Simulation summary

Task: estimate the r2SCAN+rVV10 result for barium carbonate [R3m].
Answer: net spin moment 0.00 μ_B/atom